Compound	Space group	System	Theory	CBM depth below vacuum [eV]
SrTiF6	R-3m	(11-20) surface, 14.3 Å film	DFT (LDA)	4.90
monoclinic TbHO$_{2}$	-	(010) slab, film 3.6 angstroms in thickness	GAM	2.98
Ba2 Cu2 O3	C2/m	(100) slab, film 12.9 angstroms in thickness	DFT-PBEsol	1.73
At1 H4 N1	P-43m	(110) slab, film 15.4 angstroms in thickness	SG4	2.47
Al1 P3 Si1	Pnma	(001) slab, film 9.1 angstroms in thickness	HSE03	4.78
Al3 As2 In1 P2	Cm	(010) slab, film 6.0 angstroms in thickness	r2SCAN+D3(BJ)	4.84
scheelite-type neodymium(III) arsenate	-	(001) slab, film 5.7 angstroms in thickness	r2SCAN+SOC	4.79
Hf3 S4 Se6 Zr2	Cm	sheet, 2 ML	rVV10	5.27
caesium borohydride	-	(001) film, film thickness ~14 Å, plane indexed on the ordered lattice, Cl replacing the outermost H atoms	DFT-HSE06	2.68
Ag1 S3 Sc1 Sn1	Cmcm	(010) slab, film 13.7 angstroms in thickness	HISS	4.02
Hf2 Pt1 Se4 Te2	-	neutral tellurium-on-selenium antisite defect ($\mathrm{Te_{Se}}$) (site 2 of 4) in a sheet, 27-atom host supercell	DFT-HSE06	4.35
In4 P4 S1 Zn1	R3m	(11-20) slab, film 4.1 angstroms in thickness	DFT-PBEsol	3.74